{"formula": "epsilon-titanium hydride", "xc": "DFT-PBEsol", "c33 [GPa]": 166.9, "c44 [GPa]": 17.85, "isotropic Poisson ratio (VRH)": 0.429, "polycrystalline longitudinal sound velocity [km/s]": 6.759, "shear sound speed (polycrystalline) [km/s]": 2.387, "θD from the mean sound velocity [K]": 423.0}
{"formula": "frankdicksonite (barium fluoride)", "case": "under an applied pressure of 4 GPa", "experimental value": "BaF2 (Fm-3m) at ambient pressure: Young's modulus = 65.6 GPa, C11 = 89.1 GPa (single crystal, 300 K, adiabatic), C12 = 41 GPa (293 K), C44 = 25.68 GPa (single crystal, 298 K); BaF2 (frankdicksonite, Fm-3m) at ambient pressure: shear modulus = 25.1 GPa (298 K)", "xc": "DFT-PBEsol", "isotropic shear modulus μ (Hill approximation) [GPa]": 26.54, "Hill-averaged Young's modulus [GPa]": 71.79, "c11 [GPa]": 114.0, "c12 [GPa]": 64.82, "c44 [GPa]": 27.94}